the reaction SiH3Cl* → SiH3* + Cl* on Si-terminated NiSi2(111) by harmonic transition-state theory on RPBE//rev-vdW-DF2 -> 300 °C reverse rate constant per site at unit coverages, log10(k/s⁻¹) -1.5, log10 of the probability of reaction per surface impingement from the gas at 300 °C -11.6